An O atom (bonded to 2 Ga and 1 Zn at 1.82 to 1.97 Å) in a-InGaZnO4 (low density, 5.53 g/cc) (quenched structure 7, no defects) was studied in LAK on r2SCAN geometries (remark: such values missed their lab check; a learned potential made the glass), where its quadrupole coupling C_Q of ¹⁷O equals 5.55 MHz.
Within transition-state theory on HSE06-D3(BJ)//r2SCAN+rVV10, the reaction O-H* + MoO2Cl2 → O-MoO2Cl* + HCl at a full inhibitor layer of butylphosphonic acid (bound by BuPO3H2 + OH* → PC4H10O3* + H2O; 0.7 per nm²) on methylated a-SiO2 slab modeling SiOCH, bearing 2.8 Si-CH3 groups and 1.4 OH groups per nm² (1.45 nm² slab cell, gas phase at 10 Pa) (remark: not checked against measurements; an unconfirmed saddle; one patch of a glass that a learned potential made; the separated products may be too high; the slab may have a lower form; with estimated vibrations) is found to have a log10 of the net rate per site in s⁻¹, ignoring competing reactions (250 °C) of -6.1, a log10 of the net rate per site in s⁻¹, ignoring competing reactions (400 °C) of -4.8 and a log10 of the net rate per site in s⁻¹, ignoring competing reactions (550 °C) of -4.0.